Calculated properties

Calculations on orthorhombic Al₂CoSc (Cmcm) with r2SCAN meta-GGA yield a compression modulus of 114 GPa.